rev-vdW-DF2 gives atomic fluorine adsorbed on molybdenum (111) (remark: this method missed its lab check) an E_ads (negative if bound) of -5.37 eV and a formation energy w.r.t. HF(g) + H2(g) of -1.48 eV. HSE06 hybrid DFT gives P replacing Si next to C replacing O in α-quartz SiO2 (charge 0, spin 1/2, about C1 symmetry, nucleus: O with 2 Si at 1.60 to 1.63 Å, 2.85 Å from the atom with the most spin) a smallest-magnitude principal value of the ¹⁷O hyperfine tensor of 0.21 MHz, a ¹⁷O HFC principal value Aii (second largest in magnitude) of 0.57 MHz, a largest-magnitude principal value of the ¹⁷O hyperfine tensor of -4.17 MHz and a core-polarization contribution to the ¹⁷O isotropic hyperfine coupling constant of 1.07 MHz. r2SCAN-D4//rev-vdW-DF2 predicts that solid Cu4(C3F5O2)4 (C3F5O2 has SMILES O=C([O-])C(F)(F)C(F)(F)F) (molecular crystal, space group P-1, 2 formula units per primitive cell, an ordered model of a disordered crystal) (remark: the same calculation in rev-vdW-DF2 missed its lab check on differences between like compounds; melting and decomposition are ignored; this method overstates metal-organics' vapor pressures, on average over tenfold; the crystal's bond lengths may be wrong, to judge by measurements; a very soft mode may overstate the entropy and pressure) has a log10(p_vap/Pa) at 25 °C of -10.2, a log10(p_vap/Pa) at 100 °C of -4.0, a log10(p_vap/Pa) at 150 °C of -1.1, a log10(p_vap/Pa) at 200 °C of 1.1 and a T_subl at p_sat = 1 Torr of 500 K. DFT (PBEsol) predicts that a 6-atom Rh cluster on Ti(0001) (lowest form found, unreacted with the surface) (remark: the same calculation in r2SCAN+rVV10 missed its lab check; includes a change of the slab's own moment; a larger cell may hold a lower, longer shape; the program warned about an electronic state; the slab's magnetism may be an artefact) has a binding energy per atom relative to isolated adatoms (positive = bound) of -0.05 eV and an E_detach (one atom to an isolated adatom) of -0.02 eV. harmonic transition-state theory on rev-vdW-DF2 gives the reaction Rh(EtCp)(CO)2* + O* → Rh(CO)2* + cyclo[C(CH2CH3)(O)CHCHCHCH]* on Rh(111) (remark: this method missed its lab check on barriers; the saddle is only one stage's, and another may be higher; DFT didn't follow the whole path) a log10 of the forward rate constant in s⁻¹ at 200 °C, per site at unit coverages of -6.5, a log10 of the forward rate constant in s⁻¹ at 300 °C, per site at unit coverages of -3.4, a log10 of the forward rate constant in s⁻¹ at 400 °C, per site at unit coverages of -1.1 and a log10 of the reverse rate constant in s⁻¹ at 300 °C, per site at unit coverages of -0.2. scalar-relativistic r2SCAN predicts that the F–Sn pair (neutral atoms, isolated) (lowest electronic state found, spin-unrestricted) has a net number of unpaired electrons at 0.2 Å of 1, a net number of unpaired electrons at 0.25 Å of 1, a net number of unpaired electrons at 0.3 Å of 1, a net number of unpaired electrons at 0.35 Å of 1, a net number of unpaired electrons at 0.4 Å of 3 and a net number of unpaired electrons at 0.45 Å of 3. r2SCAN with a full core hole gives an O atom (neighbours Zn at 1.92 Å (which has 4 O), Ga at 1.95 Å (5 O), In at 2.19 Å (5 O), In at 2.22 Å (6 O)) in amorphous multicomponent oxide with In, Ga and Zn cations in a mole ratio of 1:2:1 (defect-free, quenched sample 3, 1 eV broadening, energy scale calibrated to ZnO's measured peak) (remark: such values missed their lab check; a learned potential made the glass) an O K-edge XANES onset energy at σ = 0.25 Mb of 531.93 eV, an intensity-weighted mean energy of the O K-edge absorption (528–548 eV) of 539.06 eV, an E_peak (O K-edge XAS, peak 1 of 2) of 533.9 eV and an O K-edge XAS peak position (peak 2 of 2) of 541.0 eV. CCSD(T)//ωB97X-D3(BJ) gives the gas-phase dissociative ionization e⁻ + PdMe2 → PdMe⁺ + CH3 + 2 e⁻ (remark: not checked against measurements) a 0 K thermochemical limit for the reaction of 10.14 eV. r2SCAN+rVV10 predicts that polar Pca2₁ Hf0.5Zr0.5O2 containing La on 6.25% of cation sites together with compensating O-site vacancies on 1.56% of O sites ((001) film at +3% biaxial strain, one quasi-random Hf15Zr15La2O63 cell, uniform polarization reversal with oxygen crossing the cation planes, through Pbcm) (remark: not checked against measurements) has a switching barrier Eb of 153.3 meV per formula unit, an end-point energy difference of the switching path (final minus initial) at fixed dopant arrangement of 8.9 meV per formula unit and a ferroelectric polarization Ps along c, half of the total reversal 2P_s of 72.1 μC cm⁻². r2SCAN meta-GGA gives Cl at the coincidence interface of Cu(111) with O-terminated α-quartz SiO2(0001) (one solute atom per 0.66 nm², matched at 4:1 surface cells, rotated by 0°, SiO2 strained by 2.8% and 2.8%) (remark: not checked against measurements; an idealized interface, with no sites tried inside the SiO2; the conductor would break within itself first; the bare oxygen-rich face may have a lower form) a free-surface segregation energy of a solute from a substitutional site in bulk Cu to the Cu fracture surface (negative if bound) of -5.00 eV. PBE0-D3(BJ)//ωB97X-D3(BJ) predicts that the gas-phase dissociation AcOMe → CH3OCO + CH3 (parent molecule: methyl acetate) (remark: not checked against measurements) has a dissociation energy at 0 K of 3.96 eV. r2SCAN meta-GGA predicts that an O atom (bonded to 3 In; 3.21 Å from the defect) at interstitial H (charge -1; as H on metal; nearest metals In at 1.7 Å, In at 2.1 Å, In at 3.1 Å, In at 3.5 Å and Ga at 4.0 Å) in amorphous multicomponent oxide with In, Ga and Zn cations in a mole ratio of 3:1:1 (remark: such values missed their lab check; a learned potential made the glass; usually not the lowest form at this charge; includes a lasting rearrangement of the glass) has a ¹⁷O quadrupole coupling constant (C_Q) of 5.15 MHz and an electric field gradient asymmetry parameter of 0.48. ωB97X-D3(BJ) predicts that gaseous ZrH3(SH)⁺ (doublet, rearranged, cation of: trihydrido(sulfanyl)zirconium) has a zero-point energy correction of 0.785 eV, a lowest harmonic vibrational wavenumber of 163 cm^-1 and a maximum harmonic vibrational wavenumber of 3780 cm^-1. r2SCAN meta-GGA predicts that layered hexagonal (held flat) GaN with Sc on 16.7% of the cation sites, with the dopants confined to every second basal plane (stress-free, Ga40Sc8N48 cell) (remark: not checked against measurements) has a relative energy with respect to the wurtzite phase of 354.5 meV per formula unit. transition-state theory with Eckart tunneling on r2SCAN-D4//ωB97X-D3(BJ) gives the gas-phase abstraction SiH2(CH3)2 + OH → SiH2(CH2)(CH3) + H2O a base-10 logarithm of the limiting high-pressure rate constant k∞ in cm³ molecule⁻¹ s⁻¹ at 100 °C of -9.6, a base-10 logarithm of the limiting high-pressure rate constant k∞ in cm³ molecule⁻¹ s⁻¹ at 200 °C of -10.0, a base-10 logarithm of the limiting high-pressure rate constant k∞ in cm³ molecule⁻¹ s⁻¹ at 300 °C of -10.3 and a base-10 logarithm of the limiting high-pressure rate constant k∞ in cm³ molecule⁻¹ s⁻¹ at 400 °C of -10.5. HSE06 (partly with r2SCAN force constants) + T-matrix and Boltzmann transport predicts that Ti replacing Al in wurtzite AlN (charge +1, no free-carrier scattering, 1e20 defects/cm³, averaged over directions) (remark: the same calculation in r2SCAN missed its lab check on dopants that give free carriers) has a lattice thermal conductivity κL at 300 K in the mass-only approximation for defect scattering of 256 W/mK. HSE06 hybrid DFT gives Si replacing In in hexagonal InN (with the pure elements as reservoirs) (remark: an unsure finite-size correction; not checked against measurements) a formation energy ΔEf with the Fermi level at the center of the bandgap of -3.42 eV, a defect charge state q (EF at midgap) of 1 e and an E_form at the VBM (q = +1) of -3.76 eV. r2SCAN meta-GGA predicts that Co segregant at the O-terminated Ir(111)/SiO2(0001) coincidence interface (SiO2 as α-quartz) (substituting for Ir 1.0 Å from the interface plane, one solute atom per 0.83 nm², matched at 13:4 surface cells, rotated by 13.9°, SiO2 strained by -0.4% and -0.4%) (remark: not checked against measurements; an idealized interface, with no sites tried inside the SiO2; the partner has distorted) has a segregation energy ΔE_seg from a bulk Ir substitutional site (negative if bound) of -0.48 eV. optB88-vdW//r2SCAN+rVV10 predicts that the reaction MoOF4 → MoF4* + O* at a full inhibitor layer of (dimethylamino)trimethylsilane (bound by SiMe3(NMe2) → SiC5H14N* + ½ H2; 2.0 per nm²), less one molecule per cell, on bare W(110) slab (1.48 nm² cell) (remark: not checked against measurements) has a reaction energy to the adsorbed products, relative to the separated reactants of -4.83 eV. HSE06 hybrid DFT gives the N vacancy next to Ti replacing Si in beta-Si3N4 in P63/m (charge -2, spin 1/2, on the N site with 3 Si at a mean 1.74 Å, about Cs symmetry, nucleus: N with 2 Si at 1.67 to 1.68 Å and 1 Ti at 2.00 Å, 2.0 Å from the atom with the most spin) an a_iso(¹⁴N) of -5.62 MHz, a dipolar hyperfine coupling T of ¹⁴N (A∥ = A_iso + 2T) of 0.66 MHz, a ¹⁴N quadrupole coupling constant e²qQ/h of 1.37 MHz, an asymmetry parameter η of 0.65, a ∫(ρ↑ − ρ↓) dV over the atom's Voronoi cell of 0.015 electrons and a l = 0 projected spin population in the atom's PAW sphere of -0.002 electrons. harmonic transition-state theory on optB88-vdW//rev-vdW-DF2 predicts that the reaction TaCl* + H* → Ta* + HCl* on Si-terminated TaSi2(10-12) (remark: the same calculation in rev-vdW-DF2 missed its lab check on barriers) has a log10 of the forward rate constant in s⁻¹ at 200 °C, per site at unit coverages of -18.6, a log10 of the forward rate constant in s⁻¹ at 300 °C, per site at unit coverages of -13.0, a log10 of the forward rate constant in s⁻¹ at 400 °C, per site at unit coverages of -9.1 and a log10 of the reverse rate constant in s⁻¹ at 300 °C, per site at unit coverages of 9.6. ωB97M-V//r2SCAN+rVV10 with a CCSD(T) cluster correction predicts that the etch step (*Si)SiF3 + HF(g) → *SiH + SiF4(g) (HF breaking the last Si-Si back bond; once the site has reacted with 2 F2) on Si(100)-(2×1), with one F on each dimer atom (1.18 nm² cell) (remark: r2SCAN+rVV10 missed its lab check on barriers) has an intrinsic barrier from the adsorbed state of 1.81 eV, an apparent activation barrier relative to the separated reactants of 1.57 eV, a reverse reaction barrier with the products still adsorbed of 3.53 eV and a highest overall barrier between any state and a later state, with the desorption step counted of 1.81 eV. HISS predicts that H interstitial in amorphous In-Ga-O (In:Ga = 3:1) (remark: a learned potential made the glass; not checked against measurements; in r2SCAN it would probably ionise first at some sites) has a site-to-site variation (standard deviation) of the lowest single-step migration energy, H moving among metals at charge -1 of 0.41 eV. HISS predicts that oxygen vacancy with 2 incorporated fluorine atoms near the interface of amorphous Al2O3 on amorphous InGaZnO4 (1.4 Å into the amorphous Al2O3 from interface 2) (remark: one site in one model; not checked against measurements) has a binding energy of 2 F relative to free atoms (positive = bound), in charge state 0 before and after of 11.79 eV.